Simulation summary

formula; system; functional; remark; Ge–H distance in the product (broken bond) [Å]; Ge–H Mayer bond order in the product (broken bond); r_Pt–Ge (new bond, product geometry) [Å]; MBO(Pt–Ge) for the new bond in the product; r_Pt–H (new bond, product geometry) [Å]; MBO(Pt–H) for the new bond in the product
gas-phase oxidative addition Pt(CH₃)₂(cod) + GeH₄ → PtH(GeH₃)(CH₃)₂(cod); cod: 1,5-cyclooctadiene; ωB97X-D3(BJ); the path may end in a higher isomer of the product; 4.05; 0.10; 2.47; 0.78; 1.62; 0.72